Calculated properties

PdTaF6 [No. 12], freestanding sheet, 2-layer slab / r2SCAN+D3(BJ) / electronic DOS in a window of about ±0.2 eV centered on the Fermi energy 0.584 states/eV per atom
BaMg2AgZn(100) surface [No. 107], thickness t = 4.6 Å / rev-vdW-DF2 (remark: doubtful) / electronic DOS in a window of about ±0.2 eV centered on the Fermi energy 0.582 states/eV per atom
Ir2Ni5Ga [No. 69] / HSE12s / electronic DOS in a window of about ±0.2 eV centered on the Fermi energy 0.706 states/eV per atom
BaSr3Pd(100) surface [No. 107], thickness t = 12.1 Å / r2SCAN meta-GGA / electronic DOS in a window of about ±0.2 eV centered on the Fermi energy 0.671 states/eV per atom